r2SCAN+rVV10 with HSE06 band edges run on P63mc BeO(0001)A on Pnma GdGaO3(110) (remark: 4f levels left out) finished: valence offset (film less substrate) = 0.27 eV, conduction offset (film less substrate) = 4.04 eV
r2SCAN+rVV10 with HSE06 band edges run on CaSO4(001) [Cmcm]/Li2CN2(101) [I4/mmm] heterojunction finished: valence offset (film less substrate) = -2.50 eV, conduction offset (film less substrate) = 0.80 eV
r2SCAN+rVV10 with HSE06 band edges run on InGa3N4(010) [Cm] [wurtzite (11-20)]/HfSe3(10-1) [P2_1/m] heterojunction finished: valence offset (film less substrate) = -1.23 eV, conduction offset (film less substrate) = 0.13 eV
r2SCAN+rVV10 with HSE06 band edges run on R-3m CuAlO2(01-12) on I4/mcm RbN3(112) finished: valence offset (film less substrate) = 1.82 eV, conduction offset (film less substrate) = -0.24 eV